First-principles data

r²SCAN+rVV10 predicts that Zr(NMe2)4 adsorbed on hydroxylated bixbyite In2O3(111), with 3.4 bridging OH per nm² (coverage 0.56 per nm², intact) (remark: at best metastable, as a reacted form is lower in r2SCAN+rVV10; a bond of the surface opens) has a surface deformation energy of 1.78 eV, an energy cost of distorting the adsorbate from its free geometry to its adsorbed geometry of 1.93 eV, an interaction term of the adsorption energy, with adsorbate and surface in their deformed geometries of -6.01 eV and a nonlocal vdW term of the adsorption energy of -1.02 eV.
PBEsol on HSE06 geometries predicts that a Ga dangling bond (backed by three N) with added O (charge -1; 0.2 Å into the GaN from the interface at the Ga face (0001) of GaN; nearest its centre are Ga at 1.0 Å, O at 1.0 Å and N at 2.1 Å) in a stack of GaN with SiO2 films on its polar faces (remark: atoms' shifts narrowly missed their lab check; one small model of the interface) has an initial-state shift in the 2p binding energy of one gallium atom caused by the defect centered 3.6 Å away of -0.44 eV, an initial-state shift in the 1s binding energy of one oxygen atom caused by the defect centered 3.8 Å away of -0.43 eV, an initial-state shift in the 1s binding energy of one nitrogen atom caused by the defect centered 3.9 Å away of -0.38 eV, an initial-state shift in the 2p binding energy of one gallium atom caused by the defect centered 4.0 Å away of -0.30 eV, an initial-state ΔBE(Ga 2p) due to the defect (single atom, lower ΔBE of 2 site types 4.1 Å from defect center) of -0.27 eV and an initial-state ΔBE(Ga 2p) due to the defect (single atom, higher ΔBE of 2 site types 4.1 Å from defect center) of -0.13 eV.
r²SCAN+rVV10 gives 3-atom Fe cluster on the Rh(111) surface (lowest form found, unreacted with the surface) (remark: this method missed its lab check; the slab's magnetism may be an artefact) a cluster binding energy per atom vs. separated adatoms on the surface (positive = bound) of 0.17 eV, a reaction energy for cluster(N) → cluster(N−1) + isolated adatom, all adsorbed of 0.37 eV, a ΔE per atom relative to bulk metal of 0.44 eV and an E_bind per atom, free-atom reference (positive = stable) of 4.44 eV.
BEEF-vdW + harmonic transition-state theory on rescaled rev-vdW-DF2 geometries and vibrations predicts that outward diffusion of F at the Sc-terminated ScSi(010) surface (axes c < a < b, the most weakly bound atom of an adsorbed layer of 5.2 F atoms/nm² (3 per cell), with the others left on the surface, from its most stable site up to 2.15 Å deep to that on the surface) (remark: not checked against measurements; a lower route may have been missed; the saddle leads to a state with another adatom moved) has a decimal logarithm of the rate constant k in reciprocal seconds at 200 °C of 11.5, a decimal logarithm of the rate constant k in reciprocal seconds at 300 °C of 11.7 and a decimal logarithm of the rate constant k in reciprocal seconds at 400 °C of 11.9.
r²SCAN+rVV10 predicts that the etch step (*Ge)(*GeH)GeI2 + HI(g) → (*Ge)GeI3 + *GeH2 (HI breaking the Ge-Ge chain bond; once the site has reacted with 1 HI) on H-covered Ge(110) with one adatom bound to each topmost Ge (1.36 nm² cell) (remark: other bonds change too; the saddle covers only a later part of the step) has a ZPE correction to the activation energy from the adsorbed state of -0.08 eV and a ZPE correction to the transition-state energy relative to the separated reactants of -0.05 eV.
ωB97X-D3(BJ) gives the gas-phase abstraction W(CH3)6 + O → W(CH2)(CH3)5 + OH (remark: a species has a lower, rearranged form) a 298 K reaction entropy at 1 bar of 47.3 J/(mol K) and a zero-point energy correction to the reaction enthalpy of -15.7 kJ mol⁻¹.
HSE06 on r²SCAN geometries gives an O atom (bonded to 1 Ga and 3 Zn at 1.85 to 2.32 Å) in Ga-Zn-O in the amorphous phase (Ga:Zn at. ratio 1:2) (defect-free, quenched sample 3) (remark: such values missed their lab check; a learned potential made the glass) a nuclear quadrupole coupling constant C_Q of ¹⁷O of -3.59 MHz.
DD-PBE0 on HSE06 geometries predicts that a complex of Al-site Be and Al-site Sc in wurtzite AlN (charge +1, spin 1, about C1 symmetry, nucleus: Sc with 4 N at 2.02 to 2.14 Å, part of the defect, 3.77 Å from the atom with the most spin) (remark: transition-metal guests' couplings missed their lab check) has a ⁴⁵Sc isotropic hfc constant of 36.5 MHz and an axial ⁴⁵Sc HFC parameter b (A∥ = A_iso + 2b) of 13.7 MHz.
LAK with a full core hole on r²SCAN geometries predicts that an O atom (neighbours Ga at 1.83 Å (which has 4 O), Zn at 1.98 Å (4 O), In at 2.11 Å (5 O)) in amorphous indium gallium zinc oxide with an atomic ratio of In:Ga:Zn = 1:1:2 (defect-free, quenched sample 8, 1 eV broadening, energy scale calibrated to ZnO's measured peak) (remark: not checked against measurements; a learned potential made the glass) has a peak absorption cross section at the oxygen K edge (1st peak out of 3) of 0.77 Mb, a σ_peak (O K-edge, 2nd of 3 peaks) of 0.82 Mb and a photoabsorption cross-section σ at the 3rd of 3 O K-edge peaks of 0.40 Mb.
rev-vdW-DF2//r²SCAN+rVV10 gives a neutral Pb atom on Ge's site in 2×2 adatom structure of clean Ge(111) (1.66 nm² cell) (remark: r2SCAN+rVV10 missed its lab check) an energy of segregation from the sixth atomic layer into an adatom's place, negative when favourable of -1.30 eV, an E_seg (layer 6 → layer 1, site beneath an adatom), negative if favorable of -0.59 eV, a ΔE_seg from atomic layer 6 to a threefold site of atomic layer 1 (top layer = 1), negative if favourable of -0.84 eV, a ΔE_seg(L6→L2), negative for favourable segregation of -0.43 eV and an E_seg (layer 6 → layer 3), negative if favorable of -0.21 eV.
r2SCAN meta-GGA predicts that diffusion of the interstitial O along the Σ3 (112)[1-10] symmetric tilt grain boundary in fluorite CoSi2 (remark: not checked against measurements) has a migration barrier along [1-10] of 0.70 eV, a migration barrier along [11-1] of 2.06 eV, a migration barrier along the easiest direction, referenced to bulk of -0.45 eV and a migration barrier in the easiest direction minus the bulk's, plus the segregation energy of -1.73 eV.
ωB97M-V/SMD//B3LYP-D4 predicts that H2O2 oxidation of the Si–H bond in Si(OSiH3)2(SiH3)-H in water in the presence of HCl (cluster model of native oxide on Si) (3 further explicit waters, etchant at 1 mol/L, its parts already together, one-step oxidation) (remark: this method missed its lab check) has an electronic part (gas phase) of the Gibbs activation barrier at 25 °C of 97.8 kJ mol⁻¹, an implicit solvation contribution to the free energy barrier at 25 °C of -29.1 kJ mol⁻¹, a ZPE part of the Gibbs barrier (25 °C) of 0.5 kJ mol⁻¹, a thermal contribution to the activation enthalpy (excluding zero-point energy) at 25 °C of -0.6 kJ mol⁻¹ and a -TΔS term in the Gibbs free energy barrier at 25 °C of 57.5 kJ mol⁻¹.
r²SCAN+rVV10 predicts that the etch step (*N)2(*NH)SiH + HF(g) + NH3(g) → (*N)(*NH)SiHF + *NH + NH3(g) (HF breaking the Si-N back bond (to *N), with NH3 as the proton's relay) on β-Si3N4(0001) with 6.0 × 10¹⁴ Si-H and 6.0 × 10¹⁴ NH cm⁻² (1.50 nm² cell) has a product Si-F bond length (new bond) of 1.61 Å and a product N-H bond length (new bond) of 1.01 Å.
HSE06 hybrid DFT gives CH-substituted 1T-SnSe2 single layer, CH on the Se sublattice, free-standing (remark: such sites, shapes and spins missed their lab check) a N_↑ − N_↓ (q = +2) of 1 Bohr magnetons, a N_↑ − N_↓ (q = +1) of 0.0 Bohr magnetons, a N_↑ − N_↓ (q = 0) of 1 Bohr magnetons and a N_↑ − N_↓ (q = -1) of 0.0 Bohr magnetons.
harmonic transition-state theory on RPBE//rev-vdW-DF2 gives the reaction Ir(Me-amd)(CO)2* → Ir(CH3NC(CH3)NCH2)(CO)2* + H* on Ir(111) precovered with 5.0 C2H5 per nm² (1.61 nm² cell, Me-amd: N,N'-dimethylacetamidinate) (remark: may be too fast, as any rise to the separated fragments isn't counted; the reactant is unbound in this method, so this means little) a decadic logarithm of the forward rate coefficient in s⁻¹ at 200 °C of 4.0, a decadic logarithm of the forward rate coefficient in s⁻¹ at 300 °C of 5.7 and a decadic logarithm of the forward rate coefficient in s⁻¹ at 400 °C of 6.9.
transition-state theory on r²SCAN+rVV10 gives the etch step (*Ge)SiCl3 + *Si-Cl → *Ge-*Si + SiCl4(g), where the two that stay were already bonded before the step (SiCl4 leaving, with a neighbour's Cl; once the site has reacted with 2 Cl2; Ge in place of two of the site's Si neighbours) on (2×1) Si(100) with Cl on every dimer atom, one each (1.18 nm² cell) (remark: this method missed its lab check on barriers; includes the strain of a crowded layer) a log10(k [s⁻¹]) of the activated step at 25 °C of 7.2, a log10(k [s⁻¹]) of the activated step at 250 °C of 10.0 and a log10(k [s⁻¹]) of the activated step at 600 °C of 11.5.